Simulation summary

According to harmonic transition-state theory on RPBE//rev-vdW-DF2, the reaction NH3* → NH2* + H* on Ru(0001) precovered with 1.3 chd per nm² (1.59 nm² cell, chd: 1,3-cyclohexadiene) (remark: the search may have missed a lower arrangement of the layer; any barrier to entering the layer is left out) has a log10 of the reaction probability per collision from the gas (300 °C, if the layer doesn't block it) of -9.1.
At the harmonic transition-state theory on RPBE//rev-vdW-DF2 level, the reaction Mo((CH3)3CN)2(N(CH3)2)2* → Mo(CH3C(CH2)(CH3)N)((CH3)3CN)(N(CH3)2)2* + H* on Mo(110) precovered with 4.6 NH per nm² (simulation cell of 1.75 nm² in the surface plane) (remark: may be too fast, as any rise to the separated fragments isn't counted) shows a log10 of the reaction probability per collision from the gas (300 °C, if the layer doesn't block it) of -27.3.
According to harmonic transition-state theory on optB88-vdW//rev-vdW-DF2, Rh(CH₂CHCH₂)₃(a) → Rh(CH₂CHCH₂)₂(a) + CH₂CHCH₂(a) on oxygen-precovered rhodium (111) at 5.1 O nm⁻² (simulation cell of 1.57 nm² in the surface plane) (remark: the same calculation in rev-vdW-DF2 missed its lab check on clean surfaces' barriers; any barrier to entering the layer is left out; only an estimate, as no saddle converged; may be too fast, as any rise to the separated fragments isn't counted) has a log10 of the reaction probability per collision from the gas (300 °C, if the layer doesn't block it) of 0.0.
According to harmonic transition-state theory on RPBE//rev-vdW-DF2, the reaction IrF6* → IrF5* + F* on Ir(111) precovered with 11.6 Al per nm² (1.03 nm² cell) (remark: the surface itself rearranges; the search may have missed a lower arrangement of the layer; no saddle was found on the path; may be too fast, as any rise to the separated fragments isn't counted; further bonds break past the saddle) has a log10 of the reaction probability per collision from the gas (300 °C) of 0.0.
At the harmonic transition-state theory on RPBE//rev-vdW-DF2 level, the reaction Al(C2H5)3* → Al(C2H5)2* + C2H5* on Al-terminated θ-CuAl2(001) precovered with 1.1 dmap per nm² (1.83 nm² cell, dmap: 1-dimethylamino-2-propoxide) (remark: the saddle has no imaginary mode on a rigid slab; the saddle is mainly another motion than the bond's breaking; may be too fast, as any rise to the separated fragments isn't counted) shows a log10 of the reaction probability per collision from the gas (300 °C, if the layer doesn't block it) of -10.7.